Computed values

formula	symmetry	method	lowest optical phonon at the zone centre (negative if imaginary) [cm⁻¹]	mean electronic relative permittivity	long-wavelength refractive index (mean over directions)
Ga2Fr2P2O	C2/m	r2SCAN+D3(BJ)	40.55	6.000	2.449